First-principles data

| compound | case | method | remark | result |
|---|---|---|---|---|
| initially bare cubic TaN(100), after replacing 2.6 N per nm² by 2 O each | 0.77 nm² cell | r2SCAN+rVV10 | a rebuilt layer, which a real surface needn't reach; from a provisional projection; r2SCAN+rVV10's magnetism here may be an artefact; the starting surface has a lower form | ICOHP_avg,before of retained Ta–N back bonds for surface Ta that ends up bonded to 1 added O -4.07 eV; mean ICOHP of remaining tantalum–nitrogen back bonds after the modification at surface Ta attached to 1 added O -5.62 eV |
| GaN (10-10) slab with every top Ga bonded to one OH and every top N to one H, after swapping 4.1 OH/nm² for Br | surface unit cell of 0.99 nm² | r2SCAN+rVV10 | from a provisional projection | ICOHP_avg,before of retained Ga–N back bonds for surface Ga that ends up bonded to 1 added Br -5.52 eV; mean ICOHP of remaining gallium–nitrogen back bonds after the modification at surface Ga attached to 1 added Br -5.47 eV |